Simulation summary

GeSi5N8 (R-3m), at 1.5 GPa by DFT (PBE) => a-axis length 5.551 Å, length of lattice vector c 13.66 Å, mass per unit volume 4.441 g/cc, average nearest-neighbour interatomic distance 1.824 Å, shortest N–neighbor distance in the first coordination shell 1.784 Å, d_max from N to its first coordination shell 1.962 Å
Co (Fm-3m) by DFT (PBEsol) => a-axis length 3.464 Å, mass per unit volume 9.416 g/cc, average nearest-neighbour interatomic distance 2.450 Å [experimental value: a = 3.552 Å (β, fcc, 298 K), density 8.8 g/cm³ (fcc, 298 K)]
AlSc2P3 (P-6m2), at 10 GPa by DFT (PBEsol) => a-axis length 3.539 Å, length of lattice vector c 9.052 Å, mass per unit volume 3.548 g/cc, average nearest-neighbour interatomic distance 2.526 Å, shortest Sc–neighbor distance in the first coordination shell 2.552 Å, d_max from Sc to its first coordination shell 2.578 Å
InMnNa2F7 (Ima2) by PBE+U => a-axis length 10.99 Å, unit-cell edge length b 7.828 Å, length of lattice vector c 7.695 Å
GaIn2PAs2 (I-4m2) by DFT (PBE) => a-axis length 4.216 Å, length of lattice vector c 17.94 Å, mass per unit volume 5.001 g/cc, average nearest-neighbour interatomic distance 2.551 Å
Cu4Nb2TiTa (P4mm), at 8 GPa by r2SCAN meta-GGA => a-axis length 3.138 Å, length of lattice vector c 11.56 Å, mass per unit volume 9.758 g/cc, average nearest-neighbour interatomic distance 2.580 Å, shortest Cu–neighbor distance in the first coordination shell 2.524 Å, d_max from Cu to its first coordination shell 2.673 Å
Ti3NbHf2C6 (C2/m), -3.6% biaxial strain in the (001) plane by r2SCAN meta-GGA => a-axis length 15.82 Å, unit-cell edge length b 3.047 Å, length of lattice vector c 5.527 Å, mass per unit volume 8.751 g/cc, average nearest-neighbour interatomic distance 2.140 Å, shortest Ti–neighbor distance in the first coordination shell 2.114 Å
Ge6SSe3Te2 (C2/m) by r2SCAN meta-GGA => a-axis length 17.66 Å, unit-cell edge length b 4.034 Å, length of lattice vector c 8.109 Å, mass per unit volume 5.686 g/cc, average nearest-neighbour interatomic distance 2.763 Å, lattice parameter β (conventional cell) 103.9 degrees